PBEsol ΔSCF on r²SCAN+rVV10 geometries run on amorphous HfO2 with 6.7 F per nm², surface Hf atom (bonded to 6 O, and to O of the adsorbate; 3.9 Å below the adsorbate-free surface's top heavy atom) beside intact adsorbed HCOOH, coverage 0.84 per nm² (remark: its lab check passed, but had no case like this; one small patch, and a learned potential made the glass; the surface is metastable, as it has a lower form; at best metastable, as a reacted form is lower; a bond of the surface opens; less sure for a transition metal in a compound) finished: Hf 4f7/2 BE shift from the substrate signal = 0.53 eV